Computed values

Sc13Co2 (P-1) by DFT-r2SCAN => highest spin moment in any atom-centred sphere 0.46 μB